DFT results

formula & symmetry & case & method & remark & substitution energy [eV] \\
\hline
lautite (CuAsS) & - & Ni$_\text{Cu}$ center, 1-in-8 replacement & MACE-MPA-0 (machine-learned potential) & - & 0.13 \\
Ge$_{3}$Si$_{3}$N$_{8}$ & R3, No. 146 & Ga$_\text{Si}$ center, 1-in-6 replacement & PBE & - & 2.66 \\
K$_{3}$LiGe$_{4}$ & Pnma, No. 62 & Ba$_\text{K}$ center (16-fold site), 1-in-12 replacement & PBE & doubtful: it includes the strain energy of another functional's geometry & -0.22 \\
La2Bi & I4/mmm & Hf substituting for La (5-fold site), 1 in 20 & PET-MAD-S 1.6 (machine-learned potential) & - & 2.49 \\
AuInGa & F-43m, No. 216 & Pb$_\text{In}$ center, 1-in-8 replacement & PET-OMAD-S (machine-learned potential) & - & 0.56 \\
rutile-type ruthenia & - & Sb$_\text{Ru}$ center, 1-in-8 replacement & PET-OMAD-S (machine-learned potential) & - & -0.33 \\
SrCaF$_{4}$ & P4/mmm, No. 123 & Bi$_\text{Ca}$ center, 1-in-4 replacement & RPBE & doubtful: it includes the strain energy of another functional's geometry & 7.08 \\
Cd4Se3Te & P3m1 & Sb substituting for Cd (site 2 of 4), 1 in 16 & r²SCAN+D4 & doubtful: it includes the strain energy of another functional's geometry & 2.61 \\
Ti$_{2}$SiGe & C2/m, No. 12 & Ga$_\text{Si}$ center, 1-in-7 replacement & PBEsol & - & 0.20 \\
Sb$_{4}$Se$_{3}$Te$_{3}$ & - & Cl$_\text{Te}$ center (site 3 of 3) in a sheet, 1-in-6 replacement & PBEsol & - & -0.25 \\
Ge$_{7}$Si$_{5}$ & P3m1, No. 156 & B$_\text{Si}$ center (site 1 of 5), 1-in-15 replacement & PET-OMAD-S (machine-learned potential) & - & 0.54 \\
HfTi$_{3}$Si$_{4}$ & Pm, No. 6 & W$_\text{Hf}$ center, 1-in-4 replacement & PET-OMat-S (machine-learned potential) & - & 1.60 \\
cuprite red copper oxide & - & N$_\text{O}$ center, 1-in-8 replacement & PBEsol & - & 2.26 \\
HfTa$_{2}$C$_{3}$ & P-3m1, No. 164 & W$_\text{Ta}$ center, 1-in-8 replacement & PBE & - & 1.63 \\
Re2Al & I4/mmm & Mn substituting for Re, 1 in 18 & LAK & doubtful: it includes the strain energy of another functional's geometry & 1.25 \\
HgZnSTe & Pmm2, No. 25 & Ga$_\text{Zn}$ center, 1-in-8 replacement & PBE & - & 0.67 \\
α-wolfram & - & Hf$_\text{W}$ center, 1-in-32 replacement & PET-MAD-S 1.6 (machine-learned potential) & - & -0.21 \\
Sr$_{2}$H$_{3}$I & P-3m1, No. 164 & Se$_\text{I}$ center, 1-in-4 replacement & PBE & doubtful & 0.98 \\
Cu$_{2}$In$_{2}$S$_{3}$Se & C2, No. 5 & Cl$_\text{S}$ center (site 1 of 2), 1-in-12 replacement & r²SCAN & doubtful: it includes the strain energy of another functional's geometry & 0.95 \\
ThRu$_{2}$Ge$_{2}$ & I4/mmm, No. 139 & Si$_\text{Ge}$ center, 1-in-10 replacement & r²SCAN+rVV10 & doubtful: it includes the strain energy of another functional's geometry & -0.63 \\
LaRu$_{2}$Al$_{2}$B & P4/mmm, No. 123 & Mn$_\text{Ru}$ center, 1-in-8 replacement & MACE-MPA-0 (machine-learned potential) & - & 0.80 \\
In$_{2}$ScAlO$_{6}$ & P-6m2, No. 187 & Cl$_\text{O}$ center (next to 1 Al), 1-in-18 replacement & SevenNet-0+D3(BJ) (machine-learned potential) & - & 3.29 \\
Pb$_{2}$STe & R-3m, No. 166 & Bi$_\text{Te}$ center, 1-in-7 replacement & PBEsol & - & 1.66 \\
TaNbN & P31m & C substituting for N (site 2 of 2), 1 in 9 & MACE-MPA-0 (machine-learned potential) & - & 1.14 \\